Calculated properties

Calculations on Sc3ZrON3 (Pm-3m) (spin-orbit: if heavy) with linear response in r2SCAN yield a r2SCAN electron-phonon coupling constant λ including any spin-orbit correction of 0.38.